When substitutional bismuth in alpha-Ge (in the q = +1 charge state) is calculated with r²SCAN + T-matrix (remark: not checked against measurements), the lowest phonon scattering resonance frequency (sharp or broad) from phase-shift analysis is 1.7 THz.

When C on O's site next to Y on Hf's site in monoclinic HfO2 (space group P21/c) (in its lowest form at each charge) is calculated with DD-r²SCAN (remark: the supercell may bias an open shell's anisotropy; not checked against measurements), the rate of change of the formation energy with equibiaxial tensile strain in (001), charge +2, Fermi level at the top of the valence band is -181 meV/% and the dE_f/dε (uniaxial stress ∥ [100], tensile ε > 0, q = +2, E_F = E_VBM) is -17 meV/%.

When the reaction Si2H6* → SiH3SiH2* + H* on Si-terminated PtSi(011) (axes b < a < c) precovered with 5.1 F per nm² (1.58 nm² cell) is calculated with harmonic transition-state theory on r²SCAN+rVV10//rev-vdW-DF2 (remark: the same calculation in rev-vdW-DF2 missed its lab check on clean surfaces' barriers), the log₁₀(k_−1/s⁻¹), reverse step, per site with θ = 1 for each reacting adsorbate, T = 300 °C is 9.9.

When C₂H₄(ads) → 2 CH₂(ads) on Ni₂Al₃(101̄1) with Al termination is calculated with rev-vdW-DF2 (remark: not checked against measurements), the ΔE_r (each adsorbed species calculated separately) is -0.23 eV.